Computed values

[r2SCAN+D3(BJ)+SOC] YPdGa2 (space group #63), neutral yttrium-on-palladium antisite defect, 32-site supercell: density of states N(E) averaged over approximately E_F ± 0.4 eV = 0.394 states/eV per atom
[DFT-r2SCAN] Sr3Lu4O9 (space group R3): directionally averaged hole effective mass (harmonic mean) = 1.292 m₀
[r2SCAN+D3(BJ)-ATM] SrSnO3 (space group #167), (11-20) slab, 8.6 Å thick film: specific surface energy = 1.52 J/m2
[DFT-HSE06] Mg4Rh3Ni (space group #166), neutral rhodium-on-nickel antisite defect, 32-site supercell: density of states N(E) averaged over approximately E_F ± 0.4 eV = 0.365 states/eV per atom
[DFT-r2SCAN] Sn3Ge2 (space group Cm), Sb substituting for Sn (site 6 of 6), 1 in 18: a = 10.90 angstrom, b-axis lattice constant = 5.500 angstrom, lattice parameter c = 8.384 angstrom, mean dopant–neighbour distance over the 8 closest atoms = 3.163 angstrom, volume change per atom = 0.169 %
[rVV10] TaSn4S5Se5 (space group #8), free-standing 2D crystal, 1 layer thick (remark: doubtful): vacuum work function = 5.58 eV
[DFT-PBEsol] 2H-WSe2: calculated largest gap near E_F = 0.974 eV, calculated gap between the highest occupied and lowest unoccupied levels = 0.974 eV; vs lab value: band gap = 1.2 eV (layer-type)
[DFT (LDA)] La3P2S (space group #164), neutral vacant phosphorus site, supercell size: 54 atoms, reference: pure elements (remark: doubtful: it includes the strain energy of another functional's geometry): E_f = 3.79 eV